clean Si(100)-p(2×2) with buckled dimers, surface Si atom (bonded to H and 3 Si, and to Al of the adsorbate; 0.6 Å below the adsorbate-free surface's top heavy atom) beside reacted AlHMe2 (split into CH4Al (on Si) and CH3 (on Si)), coverage 0.85 per nm² | HSE06 ΔSCF on r²SCAN+rVV10 geometries (remark: its lab check passed, but had no case like this; other products may be lower) | Si 2p3/2 BE (vs. E_vac of the adsorbate-free surface, one-point calibration to experiment) 104.64 eV | Si 2p3/2 core-level shift with respect to the substrate line 0.34 eV